First-principles data

Compound	Space group	Case	Functional	Remark	Defect formation enthalpy ΔH$_{f}$ [eV]
cubic intermetallic MoCo$_{2}$Al	Fm$\bar{3}$m, cubic	neutral Mo$_{\mathrm{Co}}$, 32 atoms per supercell, pure elements as reference	r2SCAN	doubtful: it includes the strain energy of another functional's geometry	0.96
hexagonal Ba$_{3}$LaRu$_{2}$O$_{9}$ (barium lanthanum ruthenium oxide)	P6$_{3}$/mmc, hexagonal	neutral Ru$_{\mathrm{Ba}}$ (9-fold site), 30 atoms per supercell, pure elements as reference	r2SCAN	-	8.31
Y8Pt3PSe4	R-3m	neutral P-on-Pt antisite, 32-atom cell, from the pure elements	PBEsol	-	-1.57
tetragonal La$_{2}$AsTe	P4/mmm, tetragonal	neutral Te$_{\mathrm{i}}$, 32 atoms per supercell, pure elements as reference	r2SCAN+SOC	doubtful: it includes the strain energy of another functional's geometry	1.08
orthorhombic GaAlBAs$_{3}$	Imm2, orthorhombic	neutral Va$_{\mathrm{Ga}}$, 54 atoms per supercell, pure elements as reference	HSE06	doubtful: it includes the strain energy of another functional's geometry	3.01
monoclinic AuCuSi$_{2}$ (gold copper silicide)	P2/m, monoclinic	neutral Au$_{\mathrm{Si}}$, 32 atoms per supercell, pure elements as reference	vdW-DF2	doubtful: it includes the strain energy of another functional's geometry	0.86
tetragonal Ba$_{3}$Ta$_{2}$O$_{7}$ (barium tantalum oxide)	I4/mmm, tetragonal	neutral Va$_{\mathrm{O}}$ (site 3 of 3), 24 atoms per supercell, pure elements as reference	HSE06	doubtful: it includes the strain energy of another functional's geometry	6.37
tetragonal intermetallic Ru$_{6}$IrAg	P4/mmm, tetragonal	neutral Ru$_{\mathrm{Ag}}$, 32 atoms per supercell, pure elements as reference	r2SCAN	-	-2.03
monoclinic intermetallic Zr$_{4}$Zn$_{2}$In$_{5}$	P2/m, monoclinic	neutral Zn$_{\mathrm{i}}$, 33 atoms per supercell, pure elements as reference	HSE06	doubtful: it includes the strain energy of another functional's geometry	0.92
hexagonal intermetallic BaGa	P6$_{3}$/mmc, hexagonal	neutral Ga$_{\mathrm{i}}$, supercell size: 24 atoms, chemical potential limit: Ba-rich	HSE06	doubtful: it includes the strain energy of another functional's geometry	0.47
ScCuSnS3	P21/m	neutral He interstitial, 36-atom cell, from the pure elements	MACE-MPA-0 (machine-learned potential)	-	0.13
trigonal CsNaPbF$_{6}$ (cesium sodium lead fluoride)	P312, trigonal	neutral H$_{\mathrm{i}}$, 27 atoms per supercell, pure elements as reference	r2SCAN+rVV10	-	-0.15
tetragonal intermetallic CoAl$_{2}$	P4/mmm, tetragonal	neutral Al$_{\mathrm{i}}$, supercell size: 24 atoms, chemical potential limit: Al-rich	MACE-MPA-0 (machine-learned potential)	doubtful	0.60
IrRh5S8	I-4m2	neutral Rh-on-S antisite (next to 1 Ir and 3 Rh), 28-atom cell, from the pure elements	r2SCAN+D3(BJ)	doubtful	3.45
Y2Sc3InN6	Pm	neutral Y vacancy (site 1 of 2), 24-atom cell, from the pure elements	optB86b-vdW	doubtful: it includes the strain energy of another functional's geometry	9.24
HfTiSSe3	-	neutral Ti vacancy in a sheet, 36-atom cell, from the pure elements	PET-OMAD-S (machine-learned potential)	-	5.76
tetragonal Ca$_{6}$LaTe$_{8}$ (calcium lanthanum telluride)	I4/mmm, tetragonal	neutral La$_{\mathrm{i}}$, 30 atoms per supercell, pure elements as reference	PET-OMat-S (machine-learned potential)	-	-4.44
trigonal SrBeAsH	P3m1, trigonal	neutral H$_{\mathrm{i}}$, 36 atoms per supercell, pure elements as reference	PBEsol	-	1.34
MgCd5S2Se4	R3	neutral Cd vacancy (next to 4 Se), 24-atom cell, from the pure elements	r2SCAN+D3(BJ)-ATM	-	4.02
Al6As5Sb	Pmm2	neutral Al vacancy (site 2 of 4), 48-atom cell, from the pure elements	r2SCAN+rVV10	-	4.58
trigonal Hf$_{4}$ZrSe$_{6}$Te$_{4}$	P3m1, trigonal	neutral O$_{\mathrm{i}}$, 45 atoms per supercell, pure elements as reference	SCAN+rVV10	doubtful: it includes the strain energy of another functional's geometry	-2.68
Ta2Sn3Se10	P-3m1	neutral Li interstitial, 45-atom cell, from the pure elements	r2SCAN+D3(BJ)	-	-1.57
monoclinic Ga$_{8}$P$_{3}$As$_{5}$	Cm, monoclinic	neutral Va$_{\mathrm{As}}$ (site 5 of 5), 32 atoms per supercell, pure elements as reference	PBEsol+D3(BJ)	doubtful: it includes the strain energy of another functional's geometry	3.10
tetragonal Ca$_{5}$Ge$_{3}$H	I4/mcm, tetragonal	neutral Va$_{\mathrm{Ge}}$ (9-fold site), 36 atoms per supercell, pure elements as reference	SOGGA11	doubtful: it includes the strain energy of another functional's geometry	1.09